First-principles data

Compound & Symmetry & Case & Method & Remark & Result \\
\hline
monoclinic TiSn3Te8 & C2/m & - & r2SCAN+rVV10 & - & near-Fermi-level density of states (DOS, window half-width ≈ 0.4 eV) 0.490 states/eV per atom \\
orthorhombic ordered Sr1.5Ca1.5Zn & Pmma & - & r²SCAN & - & near-Fermi-level density of states (DOS, window half-width ≈ 0.4 eV) 0.937 states/eV per atom \\
MgCoNi3O8 & R-3m & -3% biaxial strain in the (11-20) plane & LDA & - & near-Fermi-level density of states (DOS, window half-width ≈ 0.4 eV) 0.642 states/eV per atom \\
trigonal Sn2CuNi8Co & P3m1 & - & HSE06 & doubtful: the cell isn't fully relaxed & near-Fermi-level density of states (DOS, window half-width ≈ 0.4 eV) 0.286 states/eV per atom; spin polarisation of the electronic states near the Fermi level 9.82 %; highest spin magnetic moment among all atomic sites 2.345 μ_B \\